At the r2SCAN+rVV10 level, K7AuH5 (Cmcm) shows a DOS at the Fermi level (SOC included) of 0.30 per eV per atom.
According to DFT (r2SCAN), ScNbO4 (Pnc2) has a m$_{h}$* (∥ c) of 2.5 mₑ, a hole mass along the b-axis of 10 mₑ and a m$_{h}$* along a of 21 mₑ.
According to DFT (r2SCAN), Ca$_{5}$Cu (C2/m) has a Cu 3d orbital occupancy per atom of 9.9 and an occupied Cu 3d band center relative to the Fermi level of -2.80 eV.
According to r2SCAN+rVV10, Rb$_{2}$Na$_{2}$P$_{2}$Se$_{6}$ (C2/m) has an enthalpy of formation of -0.90 eV/atom.
According to r2SCAN+rVV10, CdIn$_{4}$I$_{6}$ (P4/mnc) has a CBM effective mass of 0.33 mₑ.
According to DFT (r2SCAN), TaN (P-62m) has a 400–700 nm absorption cross section per volume of a sphere in water in the small-particle limit of 10 μm²/μm³ and a 700–1350 nm absorption cross section per volume of a sphere in water in the small-particle limit of 2.8 μm²/μm³.
At the DFT (r2SCAN) level, Sr$_{2}$AuGeSi$_{2}$ (Fmmm) shows an average volume per atom of 24.0 A^3/atom.
According to DFT (r2SCAN), Ta$_{2}$Nb$_{10}$RuAu$_{3}$ (Pmmm) has a perceptual lightness L* of 85, a CIELAB a* of -1, a CIELAB b* (+ yellow, − blue) of 0.00 and a chroma (C*$_{ab}$) of 1.